Computed values

HISS gives the Ca_Hf–H_i pair in monoclinic hafnium oxide (total magnetization (μB): 0 for q = +1, 1 for q = 0, metastable minimum for q = 0) (remark: one charge is never the lowest (negative U); from an extrapolated curve; such values missed their lab check) an E(q = +1, R_eq of q = 0) − E(q = +1, R_eq of q = +1) of 3.86 eV.